Ag2AlGaSe2Te2 [C2] / r2SCAN / formation energy per atom: -0.50 eV atom⁻¹